Q: What does r²SCAN+rVV10 give for a surface Hf atom (bonded to 6 O; 1.7 Å below the adsorbate-free surface's top heavy atom) beside reacted O3 (split into HO2 (with H from the slab, on Hf) and H2NO (with NH2 from the slab, with no bond to the surface)) on aminated monoclinic HfO2(001) (bridging NH2: 3.8 nm⁻², bridging OH: 3.8 nm⁻²) (areal coverage of 0.95 per square nanometer) (remark: the surface is metastable, as it has a lower form; other products may be lower)?
A: The shortest Hf-O bond distance is 1.98 angstrom and the max. Hf-O bond distance is 2.21 angstrom.